First-principles data

According to HSE06, Na4AgVCl8 (space group Cmmm, #65) has a computed band gap Eg of 2.30 eV.

At the HSE06 level, C24H10Cr2F4O10P2 (space group P-1, #2) shows a computed band gap Eg of 4.09 eV.

According to HSE06, Ca3SiN3H (space group C2/c) has a computed band gap Eg of 3.53 eV.

According to r2SCAN, SrAuZnSi2 (space group I-4m2, #119) has a computed band gap Eg of 0.00 eV.

At the HSE06 level, RbTmBeS3 (space group Cmcm, #63) (remark: 4f levels left out) shows a computed band gap Eg of 3.61 eV.

According to r2SCAN, La3Rh4Al2 (space group C2/m) has a computed band gap Eg of 0.00 eV.

According to r²SCAN+rVV10, La5As4Te (space group C2/m, #12) has a computed band gap Eg of 0.00 eV.

At the r2SCAN level, La2Rh3Si (space group R-3m, #166) shows a computed band gap Eg of 0.00 eV.

According to HSE06, Cs2BaCl4 (space group Pbam, #55) has a computed band gap Eg of 6.26 eV.

According to r2SCAN, YGaSi (space group Imma) has a computed band gap Eg of 0.00 eV.

According to HSE06, TlCd3(CO3)4 (space group R32) has a computed band gap Eg of 1.12 eV.

At the r2SCAN level, LiUTiS4 (space group Imma, #74) shows a computed band gap Eg of 0.00 eV.

According to HSE06, CrV3Se8 (space group R-3m, #166) has a computed band gap Eg of 0.00 eV.

According to HSE06, BaPa(PO4)2 (space group C2/c, #15) has a computed band gap Eg of 3.35 eV.

At the HSE06 level, CoPdRhS4 (space group Imma) shows a computed band gap Eg of 0.00 eV.

According to HSE06, Pu3Ir4P4 (space group Immm, #71) has a computed band gap Eg of 0.00 eV.